| Crystal | Symmetry | Method | Result |
|---|---|---|---|
| Bi3Te2Se | P-3m1 | r²SCAN+rVV10 | ΔHf -0.3 eV/atom |
| Ni7Cu | Fm-3m | DFT (r2SCAN) | total magnetic moment per atom 0.6 μB per atom |